Calculated properties

Task: estimate the rVV10 result for ScGe₂GaSe₅ (P3m1, no. 156).
Answer: atomic volume 23.8 A^3/atom